| crystal | symmetry | system | method | remark | binding energy of a single interstitial I atom [eV] |
|---|---|---|---|---|---|
| Zr5N6 | C2/m | interstitial I | r2SCAN | with the framework broken | -5.40 |
| TiMoAl₆ | P4/mmm | iodine interstitial | r2SCAN | with one Al atom pushed out of its site, with the framework broken | -7.93 |
| Ba₂Y₂O₅ | C2/m | iodine interstitial | r2SCAN | for that concentration alone, with the framework broken | -2.62 |